First-principles data

PBEsol gives Ga3Sc2AlPN5 in P3 an excess enthalpy over a mechanical mixture of P31m Ga3Sc2AlN6 and P31m Ga3Sc2AlP6 of -32.76 meV atom⁻¹ and a harmonic average of the effective mass of holes over crystal directions of 0.583 m_0.